G0W0@ωB97X-D3(BJ)//ωB97X-D3(BJ) predicts that gaseous WCl5(SMe) (name: pentachloro(methanethiolato)tungsten) (remark: not checked against measurements) has a binding energy of occupied level 1, counted from the highest, with levels of like energy grouped of 9.8 eV, a binding energy of occupied level 2, counted from the highest, with levels of like energy grouped of 10.6 eV, a binding energy of occupied level 3, counted from the highest, with levels of like energy grouped of 10.9 eV, a binding energy of occupied level 4, counted from the highest, with levels of like energy grouped of 11.2 eV, a binding energy of occupied level 5, counted from the highest, with levels of like energy grouped of 11.6 eV and a binding energy of occupied level 6, counted from the highest, with levels of like energy grouped of 11.9 eV.

r²SCAN molecular dynamics predicts that the recoil ejection of As from the surface of bare GaAs(110) (kick 50° from the outward normal at a random open azimuth to the As atom, which has 3 As-Ga bonds to the surface and is outermost, 1.35 nm² cell at 0 K, one trajectory after a recoil of 10.06 eV) has a ΔE_pot(t = 15.84 fs) of 1.72 eV, a ΔE_pot(t = 32.37 fs) of 3.23 eV, a ΔE_pot(t = 48.48 fs) of 4.27 eV, a ΔE_pot(t = 65.7 fs) of 4.72 eV, a ΔE_pot(t = 86.68 fs) of 4.96 eV and a ΔE_pot(t = 112.17 fs) of 5.19 eV.

HSE06 on r²SCAN geometries predicts that a Ga atom (bonded to 4 O; 3.70 Å from the defect) at an O vacancy holding two H (charge 0; as two H on metals; the missing O was bonded to 1 In and 2 Ga; nearest metals Ga at 1.6 Å, Ga at 2.1 Å, In at 2.4 Å, Ga at 3.2 Å and Ga at 3.6 Å) in amorphous In-Ga mixed oxide with a molar In-to-Ga ratio of 1:5 (remark: such values missed their lab check; a learned potential made the glass) has a ⁷¹Ga NMR quadrupolar coupling parameter C_Q of 9.3 MHz.

ωB97M-V//ωB97X-D3(BJ) gives gaseous Zr(NCO)(NMe2)2 (name: bis(dimethylamido)(isocyanato)zirconium) (remark: not checked against measurements) an adiabatic IP of 5.86 eV.

DD-r²SCAN gives C on Si's site in beta-Si3N4 in P63/m (net spin 0 μB at charge -2 and 1 μB at charge -3) (remark: one charge is never the lowest (negative U)) a generalised configuration coordinate offset ΔQ between the -2 and -3 charge states of 5.49 amu^½ Å and a ΔR_max between charge states -2 and -3 of 0.89 angstrom.

optB88-vdW//rev-vdW-DF2 predicts that the dissociation of adsorbed CH3CH(CH3)OH to adsorbed CH3CH(CH3)O and H on Mo(110) with 2.3 preadsorbed acetylacetonate ligands per nm² (1.75 nm² cell, acac: acetylacetonate) (remark: the same calculation in rev-vdW-DF2 missed its lab check on clean surfaces' barriers; the layer has a lower arrangement that the search missed; the clean surface's cell may differ in width) has a ΔΔE_TS (covered − clean, each vs. gas phase) of 0.31 eV.

LAK ΔSCF on r²SCAN geometries gives a Zn atom (with a share of the trapped electrons; neighbours O at 1.97, 2.02 and 2.18 Å; nearest metal Zn at 2.45 Å; 1.6 Å from the defect) at an O vacancy with one H 3.9 Å away (charge -1; as H on metal; the missing O was bonded to 1 Ga and 3 Zn; the metals nearest to the vacant site are Zn at 1.5 Å, Zn at 1.6 Å, Zn at 1.8 Å, Zn at 2.0 Å and Zn at 3.3 Å) in amorphous Ga-Zn mixed oxide with a molar Ga-to-Zn ratio of 1:2 (remark: not checked against measurements; a learned potential made the glass; metals trap two of the electrons, and in HSE06 such forms are almost never as stable as charge +1; without the cell's charged background, about 0.2 eV higher per unit of positive charge) a Zn 2p core-level binding energy shift relative to the Zn average in the defect-free film of 0.22 eV.

HISS predicts that an O–Sc defect pair (O(C)–Sc(Si)) in 4H-SiC (hk configuration, C(h) and Si(k) sites, total magnetic moment 0 μ_B for q = +1 and 1 μ_B for q = 0) (remark: the carrier changes its orbital on the way; such barriers missed their lab check, and real ones can be far lower) has a classical hole trapping barrier from configuration-coordinate potential energy curves, defect charge 0 before capture of 1.43 eV.

optB88-vdW//rev-vdW-DF2 predicts that the dissociation of adsorbed CH3OH to adsorbed CH3O and H on Ir(211) with 1.6 preadsorbed acetylacetonate ligands per nm² (1.82 nm² cell, acac: acetylacetonate) (remark: the same calculation in rev-vdW-DF2 missed its lab check on clean surfaces' barriers; the layer has a lower arrangement that the search missed; the barrier may be too high, as the path starts above the reactants' lowest state; the search may have missed a lower arrangement of the layer; the clean surface's cell may differ in width) has a ΔΔE_TS (covered − clean, each vs. gas phase) of 0.15 eV.

r²SCAN gives a Si dangling bond (backed by three C) near the interface of SiO2 on 4H-SiC(11-20) (0.8 Å into the 4H-SiC from interface 1, total charge +1, reaction: Si-H + H in a bond of the channel → bare Si + H2) (remark: one path at one site in one model; the bonds that change differ from those named; the H2 is bound to the site; may include a change elsewhere in the stack; only H's modes are counted; the same calculation in HSE06 missed its lab check) a ZPE correction to the forward barrier (H) of -0.148 eV, a ZPE(TS) − ZPE(initial state), D isotope of -0.105 eV, a zero-point shift of the backward barrier, protium of -0.029 eV, a zero-point shift of the backward barrier, ²H of -0.021 eV, a zero-point energy correction to the reaction energy, with hydrogen of -0.119 eV and a ΔZPE of reaction for D of -0.084 eV.

r²SCAN on HSE06 geometries predicts that Ta on Hf's site next to a vacancy of O in HfZrO4 in Pc (polar orthorhombic phase, Hf and Zr in alternate (001) planes, charge -2, spin 1/2, on the O site with 1 Hf and 2 Zr at a mean 2.11 Å, about C1 symmetry, nucleus: O with 2 Zr at 2.03 to 2.16 Å and 1 Hf at 2.09 Å, 3.61 Å from the atom with the most spin) has a spin density integrated over the atom's Voronoi cell of 0.026 electrons.

PW6B95-D3(BJ)//ωB97X-D3(BJ) predicts that the gas-phase ligand-exchange reaction RuF5 + SiH2I2 → RuF4I + SiH2FI (remark: not checked against measurements) has a ΔH_rxn at 298 K of -176.6 kJ/mol.

harmonic transition-state theory on optB88-vdW//rev-vdW-DF2 predicts that the reaction Me-amd* → CH3NC(CH3)NCH2* + H* on Sc/Si-terminated ScSi(010) (axes c < a < b) (Me-amd: N,N'-dimethylacetamidinate) (remark: the same calculation in rev-vdW-DF2 missed its lab check on barriers) has a log₁₀ of the forward rate constant k_f (s⁻¹) at 200 °C of -0.7, a log₁₀ of the forward rate constant k_f (s⁻¹) at 300 °C of 1.7, a log₁₀ of the forward rate constant k_f (s⁻¹) at 400 °C of 3.4 and a log₁₀(k_−1/s⁻¹), reverse step, per site with θ = 1 for each reacting adsorbate, T = 300 °C of 4.4.

r²SCAN-D4/SMD//B3LYP-D4 gives the aqueous cleavage of the Ge-Ge bond of GeH3-GeH3 (a cluster model of germanium) by water (helped by NH3) (microsolvated by 3 additional H2O, c(etchant) = 1 mol/L, direct path without an adduct) (remark: this method missed its lab check) a Gibbs free energy of the reactant complex relative to the separated reactants at 25 °C of 25.9 kJ/mol, a Gibbs energy of activation Δ‡G at 25 °C for step 1 (germanium–oxygen bond formation, germanium–germanium bond cleavage and hydrogen transfer) referenced to the separated reactants of 119.8 kJ/mol, a relative Gibbs energy ΔG of the intermediate (bond cleaved, incoming group bound to the central atom, 25 °C, separated reactants as zero) of 105.8 kJ/mol, a TS2 free energy referenced to the free reactants (H-transfer step, T = 25 °C) of 115.5 kJ/mol and a ΔG of the product complex vs. separated reactants (25 °C) of 41.8 kJ/mol.

r²SCAN gives a Zn atom (bonded to 4 O and 1 H; to 4 O without the defect; 2.22 Å from the defect) at interstitial H (charge -1; as H on metal; nearest metals Zn at 1.7 Å, Zn at 1.7 Å, Zn at 2.2 Å, Zn at 2.8 Å and Zn at 3.4 Å) in amorphous Ga-Zn oxide (Ga:Zn = 1:5) (remark: such values missed their lab check; a learned potential made the glass; usually not the lowest form at this charge; the sign means little, as η is near 1) a ⁶⁷Zn NQCC (C_Q) of -24.4 MHz and a quadrupole asymmetry parameter η of 0.99.

DD-PBE0 on HSE06 geometries predicts that F on O's site next to S on O's site in α-quartz SiO2 in P3221 (charge 0, spin 1/2, about C1 symmetry, nucleus: Si with 2 O at 1.62 to 1.64 Å and 1 S at 2.11 Å, with the most spin) (remark: this charge is never the stable one; the isotropic part lacks core polarization) has a ²⁹Si isotropic hyperfine coupling constant of -1086 MHz and a ²⁹Si anisotropic HFCC A_aniso (A∥ = A_iso + 2A_aniso) of -62.2 MHz.

harmonic transition-state theory on rev-vdW-DF2 gives the reaction SiH3N(CH3)2* → N(CH3)2* + SiH3* on Ru/Si-terminated CsCl-type RuSi(110) precovered with 2.1 tmm per nm² (0.97 nm² cell, tmm: trimethylenemethane) (remark: this method missed its lab check on clean surfaces' barriers; an adsorbed state may be short-lived; it may split as it lands; the layer rearranges into a higher form than its reference, and a lower one may exist; only an estimate, as no saddle converged; may be too fast, as any rise to the separated fragments isn't counted) a log₁₀ of the forward rate constant k_f (s⁻¹) at 200 °C of -5.4, a log₁₀ of the forward rate constant k_f (s⁻¹) at 300 °C of -2.3 and a log₁₀ of the forward rate constant k_f (s⁻¹) at 400 °C of -0.2.

r²SCAN predicts that amorphous SiOCN with 11% H and one added Ni atom (charge state +1, E_F at midgap, averaged over the lowest-energy site of each cell) (remark: not checked against measurements; the glass is a bond-switching model) has an E_sol (ref. bulk Ni) of 2.45 eV and a solution energy relative to an isolated Ni atom of -2.14 eV.

transition-state theory on PBEsol predicts that a single Ag adatom at a type-A step edge (square microfacet) of Pt(111) (remark: the same calculation in r2SCAN+rVV10 missed its lab check on barriers) has an interlayer mass-transport rate per path, hopping mechanism, downward, at 25 °C of 1.8e+08 s⁻¹, an interlayer mass-transport rate per path, hopping mechanism, downward, at 100 °C of 1.1e+09 s⁻¹, an interlayer mass-transport rate per path, hopping mechanism, downward, at 250 °C of 8.6e+09 s⁻¹ and an interlayer mass-transport rate per path, hopping mechanism, downward, at 400 °C of 2.7e+10 s⁻¹.

rev-vdW-DF2 gives an ordered monolayer of the thiol C11H25NS (R-SH → RS* + ½ H2, R = 11-aminoundecyl) on pristine (100) facet of Cu (remark: this kind of calculation missed its lab check; without the metal adatoms that real thiolates bind) a surface coverage that minimizes the energy per molecule (out of 3.94, 4.51 and 5.26) of 3.94 molecules/nm².

DD-r²SCAN predicts that Sc on Al's site next to interstitial N in wurtzite AlN in P63mc (in its lowest form at each charge) (remark: not checked against measurements) has a relaxation volume in charge state 0 of 16.1 Å3, a formation energy sensitivity to equibiaxial tensile strain in the (001) plane for the defect with charge 0, ∂E_form/∂ε of -443 meV/%, a lowest slope of formation energy vs. tensile strain among defect orientations, uniaxial stress along [100], charge 0 of -198 meV/% and a strain derivative of the defect formation energy for uniaxial stress along [100] (tensile strain positive), charge state 0, maximum over defect orientations of -137 meV/%.

RPBE on r²SCAN+rVV10 geometries predicts that a short-circuited stack of SrO-terminated SrRuO3(001) bottom electrode, tetragonal P4mm PbTiO3 (001) film and Pd(001) top electrode (17 cation planes thick, ending in TiO2, cubic perovskite SrRuO3 and fcc Pd strained to fit the film, abrupt single-domain model, polarized toward the top interface) (remark: not checked against measurements; sensitive to spin; a band edge is near the Fermi level in r2SCAN+rVV10, so carriers may spill into the film) has an out-of-plane electric field in the film (negative when opposite to the polarization) of -3.8 MV/cm.

r²SCAN+rVV10 predicts that Cl-covered Au(111) at a coverage of 1.1 Cl atoms/nm², starting from the clean surface (simulation cell with a 0.87 nm² cross-section parallel to the surface) (remark: this method missed its lab check on level shifts) has a vacuum level relative to the Fermi level of 5.44 eV and a Φ(modified) − Φ(unmodified) of 0.17 eV.

r²SCAN gives a Zn atom (bonded to 3 O and 1 H; to 4 O without the defect; 1.97 Å from the defect) at an O vacancy holding one H (charge +1; as H on metal; the missing O was bonded to 4 Zn; nearest metals Zn at 1.9 Å, Zn at 2.0 Å, Zn at 2.0 Å, Zn at 2.6 Å and In at 3.0 Å) in amorphous In-Zn mixed oxide with a molar In-to-Zn ratio of 1:5 (remark: such values missed their lab check; a learned potential made the glass) a ⁶⁷Zn NQCC (C_Q) of 35.3 MHz and a quadrupole asymmetry parameter η of 0.57.